First-principles data

When Cd4SSeTe2 (R3m) is calculated with MACE-MPA-0 (machine-learned potential) (remark: without LO-TO splitting), the highest-frequency Γ mode without LO–TO splitting is 246 1/cm.